Calculated properties

r²SCAN ΔSCF on HSE06 geometries predicts that a Si atom (bonded to 2 O at 1.60 to 1.61 Å and 2 N at 1.73 to 1.86 Å; 2.2 Å from the defect's centre; 2.0 Å into the amorphous Si4O5N2 from the interface) at interstitial H (charge +1; at the interface) in a stack of Si$_{4}$O$_{5}$N$_{2}$ layer on the (001) surface of silicon (remark: atoms' shifts narrowly missed their lab check; one small model of the interface; the frozen core made Si's shifts 12% too large in test molecules) has a core-level Si 2p binding-energy shift (relative to the same atom without the defect) of 1.02 eV.
r2SCAN gives the 90° Shockley partial in Si (Fd-3m) (Burgers vector 1/6⟨112⟩, line along ⟨110⟩, glide plane (111), core structure: glide set, with the double-period reconstruction, dipole array with cores 19 Å apart) (remark: not checked against measurements) a smallest bond angle (at the core) of 94 degrees, a largest bond angle (at the core) of 134 degrees, a lowest change in an atom's Voronoi volume from the bulk (at the core) of -5.9 % and a highest change in an atom's Voronoi volume from the bulk (at the core) of 6.6 %.
r2SCAN predicts that Na$_{3}$Cu$_{4}$S$_{4}$ (sodium copper sulfide) (Pbam) (r2SCAN-optimized geometry with lattice parameters c < a < b) has a ballistic conductance per area (across the (111) plane) of 0.307 ×10¹⁵ S/m².
DD-PBE0 gives nitrogen incorporated in place of oxygen in an amorphous InGaZnO$_{4}$ network quenched at 270 kelvin per picosecond (Fermi level at the conduction band edge, reference states ½N$_{2}$ and ½O$_{2}$, oxygen site with original nearest neighbors Zn (1.93 Å) and In (2.06, 2.13 Å)) (remark: a learned potential made the glass; not checked against measurements, and a related check on crystals missed; one site in one model; includes a lasting rearrangement of the glass) a formation energy (charge +1) of 6.03 eV.
r²SCAN-D4//ωB97X-D3(BJ) gives the gas-phase dissociative electron attachment e⁻ + MoO2Cl(NEtMe) → MoO2(NEtMe)⁻ + Cl (remark: not checked against measurements) a thermochemical threshold energy at 0 K of 3.12 eV.
B2GP-PLYP-D3(BJ)//ωB97X-D3(BJ) predicts that gaseous AlCl2(NMe2) (name: dichloro(dimethylamido)aluminium) (remark: not checked against measurements) has an adiabatic ionization energy of 8.43 eV, an adiabatic electron affinity of 0.64 eV and an anion vertical detachment energy of 1.74 eV.
transition-state theory on RPBE//r²SCAN+rVV10 predicts that the etch step (*O)3Ge(OH) + HCl(g) → (*O)3GeCl + H2O(g) (HCl replacing OH; Ge in place of the reacting Si atom) on hydroxylated (101) face of α-cristobalite (SiO$_{2}$) bearing 4.9 Q³ silanols per nm² (cell area 1.63 nm²) (remark: r2SCAN+rVV10 missed its lab check on barriers) has a log10 of the rate of crossing the barrier in s⁻¹ (from the gas at 1 Torr, per free site, 25 °C) of -9.3, a log10 of the rate of crossing the barrier in s⁻¹ (from the gas at 1 Torr, per free site, 250 °C) of -4.4 and a log10 of the rate of crossing the barrier in s⁻¹ (from the gas at 1 Torr, per free site, 600 °C) of -1.8.
scalar-relativistic r²SCAN gives an isolated pair of neutral Ga and As atoms (lowest electronic state found, spin-unrestricted) an expectation value of S² (2 Å apart) of 2.01 and an expectation value of S² (2.2 Å apart) of 2.01.
rev-vdW-DF2 predicts that 4-layer WS$_{2}$ with AbA BcB AbA BcB stacking (notation starts at the bottom, capitals mark anions, subject to a perpendicular field D/ε0, positive when directed upward, structure kept fixed, step is the potential change from the lower vacuum to the upper, net of the bare applied-field drop) (remark: not checked against measurements) has an electrostatic potential step at 2 V/nm of 4098.8 mV.
r²SCAN + Landauer transport gives RhAl (CsCl prototype) with Rh-for-Al substitution at the asymmetric (3 $\bar{4}$ 0)/(2 $\bar{1}$1 10) CSL boundary (Σ75, 52.2°) (antisite coverage 1.5 atoms/nm², most stable arrangement identified) (remark: this method missed its lab check on pure metals' clean boundaries; includes any change in the boundary's own structure) a specific resistance added to the clean boundary's of -0.98 fΩ m².
HSE06//r²SCAN+rVV10 gives the removal of one surface atom as H2O(g) on hydroxyl-terminated bixbyite In$_{2}$O$_{3}$(111) (3.4 bridging OH nm⁻²) with an additional 4.5 HCl nm⁻² adsorbed (1.78 nm² supercell) (remark: not checked against measurements; a rebuilt layer, which a real surface needn't reach; an upper bound) a removal energy (at the easiest site found, with any ligands taken from the surface) of 0.56 eV.
rev-vdW-DF2 predicts that an adatom of Se on the S face on free-standing monolayer MoSSe (Janus 2H) (remark: such values missed their lab check) has a transition level above valence band (+1/0) of -0.24 eV, a transition level below conduction band (+1/0) of 1.85 eV and a transition level relative to the vacuum level (+1/0) of -6.10 eV.
transition-state theory with Eckart tunneling on r²SCAN-D4//ωB97X-D3(BJ) predicts that the gas-phase proton-transfer reaction AlH(CH$_{3}$)$_{2}$ + HCl → AlH(CH$_{3}$)Cl + CH$_{4}$ (remark: the same calculation in ωB97M-V missed its lab check on rates) has a log10 of the rate constant in cm³ molecule⁻¹ s⁻¹ (100 °C, high-pressure limit) of -10.7, a log10 of the rate constant in cm³ molecule⁻¹ s⁻¹ (200 °C, high-pressure limit) of -11.1, a log10 of the rate constant in cm³ molecule⁻¹ s⁻¹ (300 °C, high-pressure limit) of -11.4 and a log10 of the rate constant in cm³ molecule⁻¹ s⁻¹ (400 °C, high-pressure limit) of -11.6.
HSE06 gives Al migration by the vacancy mechanism in zinc-blende GaP (F-43m) (path: the lowest for long-range travel, on Ga's site, paired with a vacancy of Ga, charge -3) (remark: a rival form or path lies close; not checked against measurements) a lowest principal value of the saddle's elastic dipole less the ground state's orientation average (positive if it expands the crystal) of -4.2 eV, a middle principal value of the saddle's elastic dipole less the ground state's orientation average (positive if it expands the crystal) of -1.2 eV and a highest principal value of the saddle's elastic dipole less the ground state's orientation average (positive if it expands the crystal) of 5.3 eV.
r²SCAN on HSE06 geometries gives a v$_\text{Ge}$-F$_\text{i}$ pair in zinc-blende Si$_{0.5}$Ge$_{0.5}$ (an ordered alloy, charge -2, spin 1/2, about Cs symmetry, nucleus: Ge with 4 Si at 2.40 to 2.43 Å, 4.13 Å from the atom with the most spin, mean of 2 alike) a net spin on the atom (in its Voronoi cell) of 0.026 electrons.
transition-state theory on rev-vdW-DF2//r²SCAN+rVV10 predicts that the reaction [C4H10O3Si]H* + MoO2Cl2 → [C4H10O3Si]MoOCl2(OH)* at a full inhibitor layer of butyltrihydroxysilane (bound by Si(nBu)(OH)3 → SiC4H11O3* + ½ H2; 5.6 per nm²) on clean (100)-oriented TiN surface (1.78 nm² supercell, gas pressure 10 Pa) (remark: not checked against measurements; a higher saddle may lie on the way; with estimated vibrations) has a Arrhenius activation energy of the reaction from the adsorbed state (400 °C) of 2.66 eV, a log10 of the rate constant of the reaction from the adsorbed state in s⁻¹ (400 °C) of -9.4, a log10 of the reverse rate constant in s⁻¹ (400 °C) of 12.5 and a log10 of the forward rate per site in s⁻¹, ignoring the reverse reaction (400 °C) of -20.3.
HSE06 predicts that the O-site N dopant in a-Ga$_{2}$O$_{3}$ (at the position of a host O atom formerly bound to Ga (1.83 Å), Ga (1.91 Å) and Ga (1.92 Å)) (remark: a learned potential made the glass; not checked against measurements, and a related check on crystals missed; a single hole may be bound too weakly; one site in one model) has an effective correlation energy U of 0.69 eV.
r2SCAN gives substitutional As on Si sites at the (103)[010] symmetric tilt grain boundary of C11b-MoSi$_{2}$ (preferred segregation site, areal solute density 1/0.99 nm⁻²) a shortest As-Mo distance from the solute of 2.58 Å, a shortest As-Si distance from the solute of 2.66 Å, a Bader charge of the As solute of -0.57 e and a Voronoi volume of the As solute of 14.0 Å³.
optB88-vdW//rev-vdW-DF2 predicts that CH$_{2}$CHCH$_{2}$ adsorbed on Co/Si-terminated CoSi(100) (supercell area of 1.17 nm²) (remark: not checked against measurements; lies above a mixture of thinner and denser layers in rev-vdW-DF2) has a mean formation energy per adsorbate (6.0 per nm², against CH4(g) and H2(g)) of 2.77 eV.
CCSD(T) with measured sublimation enthalpies and rev-vdW-DF2's formation energy of the solid gives the reaction TiCpCl3(g) + 4 Al(CH3)3(g) → Al3Ti(s) + AlCl3(g) + 17/5 CpH(g) + 103/10 H2(g) a reaction enthalpy at 298 K of 5.64 eV.
ωB97M-V//ωB97X-D3(BJ) predicts that the gas-phase dissociation RuF2(OH)⁺ → RuF(OH) + F⁺ (remark: not checked against measurements) has a dissociation energy at 0 K of 11.15 eV.
B2GP-PLYP-D3(BJ)//ωB97X-D3(BJ) predicts that the gas-phase electron-impact dissociative ionization FeS + e⁻ → S⁺ + Fe + 2e⁻ (remark: not checked against measurements) has a thermochemical threshold energy at 0 K of 13.11 eV.
r²SCAN+rVV10 gives perovskite CaTiO3 ((110) film at +2% biaxial strain, space group Pna21) (remark: not checked against measurements) a share of O in the valence band edge of 0.94, a share of Ti in the conduction band edge of 0.94 and a share of O in the conduction band edge of 0.05.
CCSD(T) with measured sublimation enthalpies predicts that the reaction Ir(CH2CHCHCH2)Cp(g) + 47/2 N2O(g) → Ir(s) + 9 CO2(g) + 47/2 N2(g) + 11/2 H2O(g) has a reaction enthalpy at 298 K of -74.02 eV.